DFT results

Q: What does r2SCAN give for orthorhombic BaO3 (space group Aea2, orthorhombic)?
A: The formation energy is -1.47 eV/atom.

Task: estimate the SOGGA11 result for rhombohedral Y2Pt6Si (space group R-3m, rhombohedral) (remark: doubtful: it includes the strain energy of another functional's geometry).
Answer: formation energy -1.11 eV/atom

Task: estimate the LDA result for triclinic Pt2Au2Cu3 (space group P-1, triclinic) (remark: doubtful: it includes the strain energy of another functional's geometry).
Answer: formation energy -0.03 eV/atom

Q: What does rVV10 give for monoclinic ordered TaSe1.75S0.25 (space group Cm, monoclinic)?
A: The formation energy is -0.76 eV/atom.